Calculated properties

[LAK on r²SCAN geometries] low-density amorphous structure of InGaZnO4 at 5.24 grams per cubic centimetre, O atom (bonded to 1 In, 1 Ga and 1 Zn at 1.82 to 2.08 Å), pristine, quenched model 7 (remark: such values missed their lab check; a learned potential made the glass): quadrupole coupling C_Q of ¹⁷O = 3.86 MHz